(112) symmetric tilt grain boundary about the [1-10] axis in θ-CuAl2, with Ru replacing Al, number of solute atoms per unit GB area = 1.21 nm⁻² by DFT-r2SCAN (remark: may include another fault beside the boundary; a lower structure may exist; a lower, rearranged form isn't counted) → shortest Ru-Al distance 2.53 Å, shortest Ru-Cu distance 2.62 Å, expansion normal to the boundary, relative to the clean one -0.07 Å